DFT results

Crystal & Case & Functional & Remark & Gibbs energy of the product complex relative to the separated reactants (25 °C) [kJ/mol] \\
\hline
F⁻-assisted reaction Si(OSiH$_3$)F$_2$-OSiH$_3$ + H2O (aq, Si-O cleavage, SiO$_2$ cluster model) & 1 M etchant, 3 more waters treated explicitly, associative channel & LC-ωPBE-D3(BJ)/SMD//B3LYP-D4 & this method missed its lab check & 24.2 \\
aqueous cleavage of the Si-Si bond of Si(SiH3)(CH3)(OH)-SiH3 (a cluster model of silicon with carbon) by OH⁻ & 1 M etchant, 3 more waters treated explicitly, associative channel & ωB97M-V/C-PCM//B3LYP-D4 & this method missed its lab check & -106.6 \\